Computed values

tetragonal Pt5GeP [P4/mmm, no. 123] by r2SCAN → fraction of incident solar radiation absorbed by a flat surface 43 %, LSPR quality factor −ε′/ε″ (λ = 800 nm) 0.00, 800 nm reflectivity 56 %, daylight transmittance at a film thickness of 10 nm 13 %, difference in %R between polarizations (λ = 800 nm) 0 points
P-Ti3AlC by r2SCAN → fraction of incident solar radiation absorbed by a flat surface 50 %, LSPR quality factor −ε′/ε″ (λ = 633 nm) 0.00, 633 nm reflectivity 49 %, daylight transmittance at a film thickness of 10 nm 15 %, difference in %R between polarizations (λ = 633 nm) 0 points
orthorhombic Au3InSb2 [Cmcm, no. 63] by r2SCAN+rVV10 → fraction of incident solar radiation absorbed by a flat surface 24 %, LSPR quality factor −ε′/ε″ (λ = 633 nm) 1.10, 633 nm reflectivity 78 %, daylight transmittance at a film thickness of 10 nm 21 %, difference in %R between polarizations (λ = 633 nm) 2 points, mean imaginary relative permittivity ε″ due to interband transitions in the 800–2500 nm range 67.9
monoclinic HfTa15O35 [Pm, no. 6] by r2SCAN → fraction of incident solar radiation absorbed by a flat surface 84 %, LSPR quality factor −ε′/ε″ (λ = 633 nm) 0.00, 633 nm reflectivity 17 %, daylight transmittance at a film thickness of 10 nm 84 %, difference in %R between polarizations (λ = 633 nm) 2 points, ratio of the second-largest to the largest principal plasma energy 0.90
rhombohedral Au5Ga4Sb3 [R-3m, no. 166] by r2SCAN+rVV10 → fraction of incident solar radiation absorbed by a flat surface 20 %, LSPR quality factor −ε′/ε″ (λ = 633 nm) 1.25, 633 nm reflectivity 80 %, daylight transmittance at a film thickness of 10 nm 18 %, difference in %R between polarizations (λ = 633 nm) 1 points, mean imaginary relative permittivity ε″ due to interband transitions in the 800–2500 nm range 78.8
tetragonal YRu2Si2 [I4/mmm, no. 139] by r2SCAN → fraction of incident solar radiation absorbed by a flat surface 48 %, LSPR quality factor −ε′/ε″ (λ = 633 nm) 0.00, 633 nm reflectivity 47 %, daylight transmittance at a film thickness of 10 nm 30 %, difference in %R between polarizations (λ = 633 nm) 0 points, mean imaginary relative permittivity ε″ due to interband transitions in the 800–2500 nm range 22.1
tetragonal SrAs2 [I4/mmm, no. 139] by r2SCAN+rVV10 → fraction of incident solar radiation absorbed by a flat surface 33 %, LSPR quality factor −ε′/ε″ (λ = 633 nm) 4.15, 633 nm reflectivity 69 %, daylight transmittance at a film thickness of 10 nm 63 %, difference in %R between polarizations (λ = 633 nm) 73 points, ratio of the second-largest to the largest principal plasma energy 1
rhombohedral Pd4ZnAl3 [R-3m, no. 166] by r2SCAN → fraction of incident solar radiation absorbed by a flat surface 22 %, LSPR quality factor −ε′/ε″ (λ = 633 nm) 4.28, 633 nm reflectivity 87 %, daylight transmittance at a film thickness of 10 nm 68 %, difference in %R between polarizations (λ = 633 nm) 1 points
C15 YRh2 by r2SCAN → fraction of incident solar radiation absorbed by a flat surface 33 %, LSPR quality factor −ε′/ε″ (λ = 250 nm) 0.29, 250 nm reflectivity 46 %, daylight transmittance at a film thickness of 10 nm 19 %, difference in %R between polarizations (λ = 250 nm) 0 points
LiMgGa [P-62m] by r2SCAN → fraction of incident solar radiation absorbed by a flat surface 31 %, LSPR quality factor −ε′/ε″ (λ = 300 nm) 1.75, 300 nm reflectivity 74 %, daylight transmittance at a film thickness of 10 nm 18 %, difference in %R between polarizations (λ = 300 nm) 5 points, ratio of the second-largest to the largest principal plasma energy 0.70
Heusler YPd2In by r2SCAN → fraction of incident solar radiation absorbed by a flat surface 33 %, LSPR quality factor −ε′/ε″ (λ = 633 nm) 1.46, 633 nm reflectivity 69 %, daylight transmittance at a film thickness of 10 nm 62 %, difference in %R between polarizations (λ = 633 nm) 0 points, ratio of the second-largest to the largest principal plasma energy 1
hexagonal MgAuGa [P-62m, no. 189] by r2SCAN → fraction of incident solar radiation absorbed by a flat surface 28 %, LSPR quality factor −ε′/ε″ (λ = 633 nm) 0.69, 633 nm reflectivity 66 %, daylight transmittance at a film thickness of 10 nm 23 %
hexagonal YAl2 [P63/mmc, no. 194] by r2SCAN → fraction of incident solar radiation absorbed by a flat surface 41 %, LSPR quality factor −ε′/ε″ (λ = 633 nm) 0.00, 633 nm reflectivity 56 %, daylight transmittance at a film thickness of 10 nm 18 %, difference in %R between polarizations (λ = 633 nm) 7 points, mean imaginary relative permittivity ε″ due to interband transitions in the 800–2500 nm range 35.8
Heusler Pd2HfSn [Fm-3m, no. 225] by r2SCAN → fraction of incident solar radiation absorbed by a flat surface 50 %, LSPR quality factor −ε′/ε″ (λ = 633 nm) 0.00, 633 nm reflectivity 53 %, daylight transmittance at a film thickness of 10 nm 29 %
tetragonal BaGa4B5 [P4/mmm, no. 123] by r2SCAN → fraction of incident solar radiation absorbed by a flat surface 19 %, LSPR quality factor −ε′/ε″ (λ = 800 nm) 1.77, 800 nm reflectivity 87 %, daylight transmittance at a film thickness of 10 nm 25 %, difference in %R between polarizations (λ = 800 nm) 1 points, ratio of the second-largest to the largest principal plasma energy 1
tetragonal SrCaCu2O4 [I4/mmm, no. 139] by r2SCAN → fraction of incident solar radiation absorbed by a flat surface 55 %, LSPR quality factor −ε′/ε″ (λ = 633 nm) 0.00, 633 nm reflectivity 37 %, difference in %R between polarizations (λ = 633 nm) 35 points
KRh2P2 [I4/mmm] by r2SCAN → fraction of incident solar radiation absorbed by a flat surface 61 %, LSPR quality factor −ε′/ε″ (λ = 633 nm) 0.00, 633 nm reflectivity 32 %
LiPd2Si [Fm-3m] by r2SCAN → fraction of incident solar radiation absorbed by a flat surface 26 %, LSPR quality factor −ε′/ε″ (λ = 633 nm) 1.77, 633 nm reflectivity 73 %, daylight transmittance at a film thickness of 10 nm 58 %
tetragonal CsScPt4P2 [P4/mmm, no. 123] by r2SCAN+rVV10 → fraction of incident solar radiation absorbed by a flat surface 55 %, LSPR quality factor −ε′/ε″ (λ = 633 nm) 0.00, 633 nm reflectivity 46 %, difference in %R between polarizations (λ = 633 nm) 22 points
TaSeS [R3m] by r2SCAN → fraction of incident solar radiation absorbed by a flat surface 62 %, daylight transmittance at a film thickness of 200 nm 6 %
BaPd2Si2 [I4/mmm] by r2SCAN → fraction of incident solar radiation absorbed by a flat surface 40 %, LSPR quality factor −ε′/ε″ (λ = 633 nm) 0.81, 633 nm reflectivity 68 %, daylight transmittance at a film thickness of 10 nm 43 %, difference in %R between polarizations (λ = 633 nm) 2 points, mean imaginary relative permittivity ε″ due to interband transitions in the 800–2500 nm range 15.5
hexagonal SrIn2 [P63/mmc, no. 194] by r2SCAN → fraction of incident solar radiation absorbed by a flat surface 40 %, LSPR quality factor −ε′/ε″ (λ = 633 nm) 0.27, 633 nm reflectivity 71 %, daylight transmittance at a film thickness of 10 nm 14 %, difference in %R between polarizations (λ = 633 nm) 10 points, ratio of the second-largest to the largest principal plasma energy 1
ThSbTe2 [Amm2] by r2SCAN → fraction of incident solar radiation absorbed by a flat surface 47 %, LSPR quality factor −ε′/ε″ (λ = 633 nm) 0.00, 633 nm reflectivity 45 %, daylight transmittance at a film thickness of 10 nm 38 %
orthorhombic CsCdIn2 [Cmcm, no. 63] by r2SCAN+rVV10 → fraction of incident solar radiation absorbed by a flat surface 46 %, LSPR quality factor −ε′/ε″ (λ = 633 nm) 0.00, 633 nm reflectivity 52 %, daylight transmittance at a film thickness of 10 nm 48 %, difference in %R between polarizations (λ = 633 nm) 54 points